Computed values

crystal  space group  case  theory  remark  result
Mg5AuZn2  I4/mcm  197Au Mössbauer spectrum  r²SCAN  -  nuclear quadrupole splitting of Au 0.96 mm/s; Vzz(Au) 9.06 ×10²¹ V/m²; quadrupole asymmetry parameter for gold 0.00
Ca2VO4Cl  Pbcm  vanadium antisite on the Ca site, Wyckoff 4d, x = 0.36, y = 0.53, z = 0.25  r2SCAN with HSE06 band edges  -  E(2+/3+) - E_VBM 0.42 eV
ThN(100) (Fm-3m) contact to CsPbBr3(010) (Pnma)  -  -  r2SCAN+rVV10 with HSE06 band edges  this method failed a lab check: a barrier's change between two metals on one substrate  barrier height ΦBn 0.64 eV
Zr4AuC3  P63/mmc  197Au Mössbauer spectrum  r²SCAN  -  nuclear quadrupole splitting of Au -2.16 mm/s; Vzz(Au) -20.3 ×10²¹ V/m²; quadrupole asymmetry parameter for gold 0.00
Ra2AmTaO6  R-3  -  r²SCAN  -  net magnetic moment μ 0.6 μ_B/atom
MoNi2Au  P4/mmm  -  r²SCAN  -  Vzz(Au) 12.6 ×10²¹ V/m²; quadrupole asymmetry parameter for gold 0.00; Au quadrupolar coupling constant CQ (absolute value) 167 MHz; Au NQR frequency ν_NQR (highest line) 83.5 MHz
K3LiIrO4  C2/c  -  r²SCAN  -  Vzz(Ir) 52.5 ×10²¹ V/m²; quadrupole asymmetry parameter for iridium 0.10
Nb4Mo3Mn  P4/mmm  -  r2SCAN+SOC  -  Mn orbital moment for magnetization along the c axis 0.008 μ_B; orbital moment of Mn for a-axis magnetisation 0.011 μ_B